r²SCAN+D4 gives germanium diiodide (GeI2) (space group R-3m, no. 166) a mean electron effective mass of 0.36 m_e.

r2SCAN predicts that LiCo2O4 (space group P2/m, no. 10) has a density of 4.90 g/cm³, a cohesive energy of 4.67 eV/atom and a states at Fermi level of 0.227 per eV per atom.

r2SCAN gives IrCuBe2 (space group Fm-3m, no. 225) a formation energy of -0.41 eV/atom.

rev-vdW-DF2 predicts that TlIF (space group C2/m, no. 12) has a theoretical band gap of a free layer of 1.74 eV.